Computed values

ordered In0.125Al0.875N (Cm), Ce_In, ordered alloy; DFT (r2SCAN); distance from the Ce atom to its nearest neighbour, N (charge +1) 2.15 Å; displacement of the Ce atom from the lattice site (charge +1) 0.05 Å; distance from the Ce atom to its nearest neighbour, N (charge 0) 2.21 Å; displacement of the Ce atom from the lattice site (charge 0) 0.02 Å
ordered Sc0.125Al0.875N (Cm), Ce_Sc, ordered alloy; DFT (r2SCAN); distance from the Ce atom to its nearest neighbour, N (charge 0) 2.21 Å; displacement of the Ce atom from the lattice site (charge 0) 0.05 Å; distance from the Ce atom to its nearest neighbour, N (charge -1) 2.24 Å; displacement of the Ce atom from the lattice site (charge -1) 0.09 Å